First-principles data

Crystal & Space group & Case & Method & Remark & A_iso(¹⁷⁷Hf) [MHz] & ¹⁷⁷Hf anisotropic hyperfine parameter b (A∥ = a + 2b) [MHz] \\
\hline
monoclinic HfO2 & P21/c & N on O's site next to Ti on Hf's site, charge 0, spin 1/2, on the O site with 3 Hf at a mean 2.08 Å, about C1 symmetry, nucleus: Hf with 6 O at 2.04 to 2.24 Å and 1 N at 2.16 Å, 2.16 Å from the atom with the most spin & r2SCAN on HSE06 geometries & hardly checked against measurements for such a metal; this charge is never the stable one; the isotropic part lacks core polarization & -21.1 & 1.20 \\